tetragonal Ta2RuCo (P4/mmm, No. 123), 12 GPa | DFT-LDA | density of states N(E) averaged over approximately E_F ± 0.4 eV 1.067 states/eV per atom | maximum site-projected spin moment 0.682 μB